the aqueous cleavage of the Si-O bond of Si(OH)3-OPO(OH)2 (a cluster model of phosphosilicate glass) by HF with H3PO4 (3 further explicit waters, etchant at 1 mol/L, its parts already together, associative path) was studied in LC-ωPBE-D3(BJ)/SMD//B3LYP-D4 (remark: this method missed its lab check), where its Gibbs free energy barrier at 25 °C (largest rise from the reactants or any preceding minimum) equals 42.9 kJ mol⁻¹ and its log10(k_Eyring/s⁻¹) per bond at 25 °C with 1 mol/L pre-associated etchant equals 5.3.
Within PBE0-D3(BJ)/SMD//B3LYP-D4, the aqueous cleavage of the Al-O bond of AlF2(H2O)-OAl(OH)2(H2O) (a cluster model of Al2O3) by HF with H3O⁺ (3 further explicit waters, etchant at 1 mol/L, its parts already together, a path on which the metal first binds the new group) (remark: this method missed its lab check; the metal has fewer neighbors than in many solids, so may react far more easily than its film; the metal may hold too few waters; ωB97M-V's barriers on metals are below measured ones; forms with a further bridge, which can be much lower, were left out) is found to have a Gibbs free energy barrier at 25 °C (largest rise from the reactants or any preceding minimum) of 31.3 kJ mol⁻¹ and a log10(k_Eyring/s⁻¹) per bond at 25 °C with 1 mol/L pre-associated etchant of 7.3.
HF2⁻-mediated Ge–Si bond breaking with NH4⁺ participation in the SiGe model compound GeH(OH)2-SiH3 in water (1 M pre-complexed etchant, +3 explicit H2O, associative route, alternative to the lowest route found) was studied in ωB97M-V/SMD//B3LYP-D4 (remark: this method missed its lab check; rough, as a constrained structure stands in for a saddle; ωB97M-V's barriers for Ge and SiGe are far above those from measured etch rates), where its Gibbs free energy barrier at 25 °C (largest rise from the reactants or any preceding minimum) equals 153.1 kJ mol⁻¹.
the aqueous oxidation of the Si-Ge bond of SiF3-Ge(GeH3)3 (a cluster model of SiGe) by HO2⁻ (3 further explicit waters, etchant at 1 mol/L, multistep oxidation) was studied in LC-ωPBE-D3(BJ)/SMD//B3LYP-D4 (remark: this method missed its lab check; another path, with a much lower barrier, may be taken instead; ωB97M-V's barriers for Ge and SiGe are far above those from measured etch rates), where its Gibbs free energy barrier at 25 °C (largest rise from the reactants or any preceding minimum) equals 55.3 kJ mol⁻¹ and its log10 of the pseudo-first-order Eyring rate constant per bond in s⁻¹ at 25 °C and 1 mol/L etchant equals 3.1.
Ge–Si bond cleavage in GeH2(SiH3)-SiH3 (a cluster model of SiGe) by HF2⁻ in aqueous solution (no added explicit waters, c(etchant) = 1 mol dm⁻³, adduct-free direct pathway) was studied in ωB97M-V/SMD//B3LYP-D4 (remark: this method missed its lab check; with so few waters the barrier may be far off; ωB97M-V's barriers for Ge and SiGe are far above those from measured etch rates), where its Gibbs free energy barrier at 25 °C (largest rise from the reactants or any preceding minimum) equals 139.0 kJ mol⁻¹, its log10 of the pseudo-first-order Eyring rate constant per bond in s⁻¹ at 25 °C and 1 mol/L etchant equals -11.6 and its base-10 logarithm of the second-order rate constant per bond in L/(mol·s) from the Eyring equation at 25 °C and infinite dilution equals -11.6.
HF attack on a Si(OH)F2-OSiH3 cluster representing SiO2 with Si–O bond rupture in aqueous medium (1 further explicit water, etchant at 1 mol/L, associative path) was studied in ωB97M-V/SMD//B3LYP-D4 (remark: this method missed its lab check), where its Gibbs free energy barrier at 25 °C (largest rise from the reactants or any preceding minimum) equals 50.4 kJ mol⁻¹, its log10 of the pseudo-first-order Eyring rate constant per bond in s⁻¹ at 25 °C and 1 mol/L etchant equals 4.0 and its base-10 logarithm of the second-order rate constant per bond in L/(mol·s) from the Eyring equation at 25 °C and infinite dilution equals 4.0.
the aqueous cleavage of the Si-O bond of Si(GeH3)3-OH (a cluster model of SiGe) by water (helped by H3PO4) (3 further explicit waters, etchant at 1 mol/L, an alternative to the lowest path found, direct path with no adduct) was studied in ωB97M-V/SMD//B3LYP-D4 (remark: this method missed its lab check), where its Gibbs free energy barrier at 25 °C (largest rise from the reactants or any preceding minimum) equals 82.7 kJ mol⁻¹.
Si-N bond breaking by aqueous NH4⁺/HF2⁻ etchant in the Si nitride model cluster Si(NHSiH3)(NH2)2-NH2 (3 extra explicit H2O, [preassociated etchant] = 1 M, associative mechanism) was studied in r2SCAN-D4/SMD//B3LYP-D4 (remark: this method missed its lab check; ωB97M-V's Si-N barriers are far below those from measured etch rates), where its Gibbs free energy barrier at 25 °C (largest rise from the reactants or any preceding minimum) equals 29.6 kJ mol⁻¹ and its log10(k_Eyring/s⁻¹) per bond at 25 °C with 1 mol/L pre-associated etchant equals 7.6.
Within ωB97M-V/SMD//B3LYP-D4, the aqueous cleavage of the Si-O bond of SiF3-OSi(OH)3 (a cluster model of SiO2) by acetic acid (3 further explicit waters, etchant at 1 mol/L, associative path) (remark: this method missed its lab check) is found to have a Gibbs free energy barrier at 25 °C (largest rise from the reactants or any preceding minimum) of 48.8 kJ mol⁻¹, a log10 of the pseudo-first-order Eyring rate constant per bond in s⁻¹ at 25 °C and 1 mol/L etchant of 4.2 and a base-10 logarithm of the second-order rate constant per bond in L/(mol·s) from the Eyring equation at 25 °C and infinite dilution of 4.2.
the aqueous cleavage of the Zr-N bond of ZrF3-NH2 (a cluster model of the oxidised surface of a nitride of Zr) by H2O2 (keeping its O-O bond) (3 further explicit waters, etchant at 1 mol/L, a path on which the metal first binds the new group) was studied in ωB97M-V/C-PCM//B3LYP-D4 (remark: this method missed its lab check; the metal has fewer neighbors than in many solids, so may react far more easily than its film; the metal may hold too few waters; ωB97M-V's barriers on metals are below measured ones), where its Gibbs free energy barrier at 25 °C (largest rise from the reactants or any preceding minimum) equals 46.4 kJ mol⁻¹ and its log10 of the pseudo-first-order Eyring rate constant per bond in s⁻¹ at 25 °C and 1 mol/L etchant equals 4.7.
aqueous Ta-O scission with F⁻ as the etching species (TaO(OH)2-OTaO(OH)2 cluster for Ta2O5) (with 6 extra explicit water molecules and 1 M etchant, route where the new group first attaches to the metal) was studied in r2SCAN-D4/SMD//B3LYP-D4 (remark: this method missed its lab check; the metal has fewer neighbors than in many solids, so may react far more easily than its film; the metal may hold too few waters; ωB97M-V's barriers on metals are below measured ones; forms with a further bridge, which can be much lower, were left out), where its Gibbs free energy barrier at 25 °C (largest rise from the reactants or any preceding minimum) equals 51.1 kJ mol⁻¹ and its log10 of the pseudo-first-order Eyring rate constant per bond in s⁻¹ at 25 °C and 1 mol/L etchant equals 3.8.
oxidation of the Si-H bond of Si(SiH3)2(OH)-H by H2O2 in HF-containing aqueous solution, Si(SiH3)2(OH)-H modelling Si (cluster + 3 explicit waters, 1 mol dm⁻³ etchant as a preassociated complex, competing non-lowest path, multistep oxidation) was studied in PBE0-D3(BJ)/SMD//B3LYP-D4 (remark: this method missed its lab check), where its Gibbs free energy barrier at 25 °C (largest rise from the reactants or any preceding minimum) equals 101.9 kJ mol⁻¹.
Within LC-ωPBE-D3(BJ)/SMD//B3LYP-D4, Si nitride Si-N scission by HF (Si(NH2)2(OH)-NHSiH3 cluster, aqueous phase) (with 4 extra explicit water molecules and 1 M etchant, via an associative route other than the lowest route identified) (remark: this method missed its lab check; ωB97M-V's Si-N barriers are far below those from measured etch rates) is found to have a Gibbs free energy barrier at 25 °C (largest rise from the reactants or any preceding minimum) of 51.4 kJ mol⁻¹.
the aqueous cleavage of the Zr-O bond of Zr(OH)3-OZr(OH)3 (a cluster model of ZrO2) by HF2⁻ (3 further explicit waters, etchant at 1 mol/L, an alternative to the lowest path found, a path on which the metal first binds the new group) was studied in ωB97M-V/C-PCM//B3LYP-D4 (remark: this method missed its lab check; the metal has fewer neighbors than in many solids, so may react far more easily than its film; the metal may hold too few waters; ωB97M-V's barriers on metals are below measured ones; forms with a further bridge, which can be much lower, were left out), where its Gibbs free energy barrier at 25 °C (largest rise from the reactants or any preceding minimum) equals 44.7 kJ mol⁻¹.
Mo–O bond cleavage in MoO2(OH)-OMoO2OH (a cluster model of MoO3) by OH⁻ in aqueous solution (etchant 1 mol dm⁻³, 1 additional explicit solvent water, hydrolytic cleavage) was studied in ωB97M-V/SMD//B3LYP-D4 (remark: this method missed its lab check; the metal has fewer neighbors than in many solids, so may react far more easily than its film; the metal may hold too few waters; with so few waters the barrier may be far off; ωB97M-V's barriers on metals are below measured ones; forms with a further bridge, which can be much lower, were left out), where its Gibbs free energy barrier at 25 °C (largest rise from the reactants or any preceding minimum) equals 11.5 kJ mol⁻¹ and its log10 of the pseudo-first-order Eyring rate constant per bond in s⁻¹ at 25 °C and 1 mol/L etchant equals 10.8.
Within PBE0-D3(BJ)/SMD//B3LYP-D4, the aqueous cleavage of the Hf-O bond of Hf(OH)3-OAl(OH)2(H2O) (a cluster model of doped or mixed HfO2) by water (hydrolysis in pure water, 3 additional explicit water molecules) (remark: this method missed its lab check; the metal has fewer neighbors than in many solids, so may react far more easily than its film; the metal may hold too few waters; ωB97M-V's barriers on metals are below measured ones; forms with a further bridge, which can be much lower, were left out) is found to have a Gibbs free energy barrier at 25 °C (largest rise from the reactants or any preceding minimum) of 57.0 kJ mol⁻¹ and a log10 of the Eyring rate constant per bond (s⁻¹) in pure water at 25 °C of 2.8.